a free-standing (010) film of 8 cation layers cut from monoclinic (P21/c) Hf0.5Zr0.5O2, Hf and Zr in alternate planes, bare by r2SCAN+rVV10 (remark: this method missed its lab check) → percentage change from bulk in the separation of cation layers 1 and 2 (labelled from the surface whose vacuum level is higher) -8.0 %, percentage change from bulk in the separation of cation layers 2 and 3 (labelled from the surface whose vacuum level is higher) 1.7 %, percentage change from bulk in the separation of cation layers 3 and 4 (labelled from the surface whose vacuum level is higher) -0.5 %, percentage change from bulk in the separation of cation layers 4 and 5 (labelled from the surface whose vacuum level is higher) 0.4 %, percentage change from bulk in the separation of cation layers 5 and 6 (labelled from the surface whose vacuum level is higher) -0.5 %, percentage change from bulk in the separation of cation layers 6 and 7 (labelled from the surface whose vacuum level is higher) 1.5 %
free-standing (111) slab of polar orthorhombic (Pca21) HfO$_2$ with 2 cation layers, [001] polar axis, 1×2 in-plane cell, O²⁻ excess on the positive side and deficit on the negative side of 1 each per 90 Å² cell, sides defined by the as-cut polarization by r2SCAN+rVV10 (remark: not checked against measurements; the film left that phase as it relaxed, and what it became depends on the search) → deviation of the cation interplanar spacing d_1,2 from its bulk value (planes indexed from the surface with positive polarization charge) 6.5 %
free-standing (010) slab of polar orthorhombic (Pca21) ZrO$_2$ with 2 cation layers, c as the polar axis, 2 O removed from each side per 27 Å² cell, 2 F added for every O removed by r2SCAN+rVV10 (remark: not checked against measurements; the film left that phase as it relaxed, and what it became depends on the search) → deviation of the cation interplanar spacing d_1,2 from its bulk value (planes indexed from the surface, averaged over the two film surfaces) 19.7 %